{"formula": "tetragonal Pb4Se3Te", "sg": "P4mm", "xc": "DFT-LDA", "remark": "doubtful: the gap is so narrow that the bands may be inverted", "hole mass (harmonic mean over directions) [m_e]": 0.380}
{"formula": "Al4TeSeS2", "sg": "P3m1", "case": "at 1.5 GPa", "xc": "rVV10", "hole mass (harmonic mean over directions) [m_e]": 0.312}